compound  space group  system  functional  calculated smallest direct gap [eV]
Sb6S4Te5  C2/m  sheet, 2 layers  HISS+SOC  0.849
PdGeSe4  P2/m  sheet, 2 layers  MS-B86bl  0.635